* indium gallium phosphide InGa₂P₃ [Imm2]: GFN1-xTB (tight binding) cell volume per atom 23.4 Å³ per atom
* potassium lanthanum titanium oxide KLaTi₂O₆ [I4̄2m]: DFT-PBE cell volume per atom 12.2 Å³ per atom